DFT results

Task: estimate the PET-OMat-S (machine-learned potential) result for ordered Sr<sub>0.25</sub>Ca<sub>1.75</sub>Ni (space group P1).
Answer: V/N 29 Å^3/atom

Task: estimate the DFT (r2SCAN) result for the (100) surface of stannite CuZn2InS4 (space group I-42m) (10.8 Å film).
Answer: electron affinity (EA) 3.6 eV

Q: What does hybrid DFT (HSE06) give for a (010)-oriented film of Au<sub>5</sub>Cu (about 8 Å thick ({11-20} on the underlying hexagonal axes), with Pd for the outermost Au)?
A: The workfunction is 4.9 eV.

Q: What does DFT (PBEsol) give for Si substituting for C in Hf6C (space group P-31m) (1 in 4)?
A: The near-Fermi-level density of states (DOS, window half-width ≈ 0.4 eV) is 0.876 states/eV per atom.

Task: estimate the DFT (r2SCAN) result for NpAs2 (space group P4/nmm).
Answer: near-Fermi-level density of states (DOS, window half-width ≈ 0.4 eV) 0.642 states/eV per atom, spin polarization near the Fermi level 37.64 % and maximum site-projected spin moment 3.026 μ_B
In experiments on NpAs2 (P4/nmm), the ordered moment is 1.45 μB (ZrSiS type, for Np).

Task: estimate the DFT (PBEsol) result for B substituting for C (site 2 of 2) in Ti4C3O (space group Cmmm) (1 in 12).
Answer: near-Fermi-level density of states (DOS, window half-width ≈ 0.4 eV) 0.314 states/eV per atom

Q: What does hybrid DFT (HSE06) give for an Al dopant on a Si site in LaV<sub>2</sub>Si<sub>2</sub>C (space group P4/mmm) (1 in 8)?
A: The substitution energy is 0.8 eV.

Q: What does hybrid DFT (HSE06) give for the (110) facet of Mn<sub>3</sub>Fe<sub>3</sub>Ni<sub>4</sub> (space group P4/mmm) (3.5 Å film)?
A: The total magnetic moment per atom is 2.6 μ_B/atom.

Q: What does DFT (PBEsol) give for the (001) facet of Ru<sub>5</sub>PdGa<sub>6</sub> (space group Immm) (12.7 Å film)?
A: The surface energy is 2.0 J/m^2.

Task: estimate the hybrid DFT (HSE06) result for the (100) surface of eta-AuSn4 (space group Ccce) (6.6 Å film) (remark: doubtful: the k-mesh, or the interpolation on it, may be too coarse).
Answer: near-Fermi-level density of states (DOS, window half-width ≈ 0.2 eV) 0.293 states/eV per atom

Task: estimate the DFT (r2SCAN) result for the (110) surface of NiCu2Zn3 (space group P4/mmm) (7.6 Å film).
Answer: workfunction 4.5 eV

Q: What does DFT (r2SCAN) give for Ta<sub>2</sub>IrRu<sub>5</sub>Si<sub>4</sub> (space group I4/mmm)?
A: The enthalpy of formation is -0.6 eV per atom.